bismuth selenide (Bi3Se4) (R-3m) was studied in r2SCAN+rVV10, where its net magnetization equals 0.00 Bohr magnetons per atom.
Within r2SCAN meta-GGA, Mn7Fe2Sb8 (P3m1) is found to have a mass density of 7.00 g/cm³, an energy above the lowest-energy combination of other phases of 73 meV/atom, an energy of cohesion of 3.20 eV atom⁻¹ and a total density of states (TDOS) at E_F of 0.48 per eV per atom.
BaMnCuAs2 (P4/nmm) was studied in r2SCAN meta-GGA, where its net magnetization equals 0.00 Bohr magnetons per atom.
cesium iron sulfide (Cs4FeS5) (P-1) was studied in r2SCAN+rVV10, where its energy above the lowest-energy combination of other phases equals 32 meV/atom.